First-principles data

| formula | system | theory | remark | isotropic ¹¹B hyperfine coupling constant [MHz] | b(¹¹B) (A∥ = a + 2b) [MHz] |
|---|---|---|---|---|---|
| c-BN | interstitial N (N$_\text{i}$), charge +1, spin 1, about D2d symmetry, nucleus: B with 4 N at 1.54 to 1.57 Å, 3.6 Å from the atom with the most spin, mean of 8 alike | r²SCAN on HSE06 geometries | in a test radical the isotropic part was over 25% off the all-electron value | 3.32 | 0.78 |